Simulation summary

Q: What does r²SCAN+rVV10//rev-vdW-DF2 give for Me-amd* + BH2* formation from BH2N(C(CH3)(NCH3))(CH3)* on a (0001)-oriented Ru surface (Me-amd: N,N'-dimethylacetamidinate) (remark: the same calculation in rev-vdW-DF2 missed its lab check)?
A: The reaction barrier measured from the adsorbed reactant is 0.94 eV and the ETS relative to the gas-phase reactant is -3.08 eV.

Task: estimate the RPBE//rev-vdW-DF2 result for CH3NH* → CH3* + NH* on Mo(111).
Answer: reaction barrier measured from the adsorbed reactant 1.64 eV

Task: estimate the optB88-vdW//rev-vdW-DF2 result for CH2CHC(O)CHCCHC* → CH2CHCO* + CHCCHC* on Rh(111) (remark: the same calculation in rev-vdW-DF2 missed its lab check).
Answer: reaction barrier measured from the adsorbed reactant 1.11 eV